| Compound | Space group | Theory | Remark | E_f [eV atom⁻¹] | measured |
|---|---|---|---|---|---|
| Nb-Fe-Pt-Pd compound NbFePtPd | I-4m2, tetragonal | r2SCAN | - | -0.33 | - |
| Rh-Ag compound RhAg | Pm-3m, cubic | r2SCAN | - | 0.44 | - |
| Zr-Mg-Al compound Zr2MgAl | Pmmm, orthorhombic | SCAN | - | -0.22 | - |
| MgCdSe2 | R3m | WC | - | -0.89 | - |
| La2TeH4 | R-3m | MACE-MPA-0 (machine-learned potential) | - | -0.94 | - |
| HgCdZn6Se8 | P-42m | HSE06 | - | -0.78 | - |
| cubic MgO2 | - | r2SCAN | - | -1.87 | formation enthalpy -148.9 kcal/mol, or -2.152 eV/atom (298 K) |
| Ba-Sr-Cu-Ga compound BaSrCuGa | R3m, rhombohedral | r²SCAN+rVV10 | - | -0.25 | - |
| Sr2As2O2Te3 | C2/m, monoclinic | PBEsol+D3(BJ) | doubtful: it includes the strain energy of another functional's geometry | -1.31 | - |
| Zn-Mn-Sn compound ZnMnSn | P4/nmm, tetragonal | AM05 | not the ground state | 0.02 | - |
| Hf2IrCo3 | R-3m | HSE06 | doubtful: the cells may be in different spin or electronic states, so their differences needn't come from the stated change | -0.54 | - |
| Ni-Au-Sn compound Ni5AuSn6 | R-3, rhombohedral | PET-OMat-S (machine-learned potential) | - | -0.23 | - |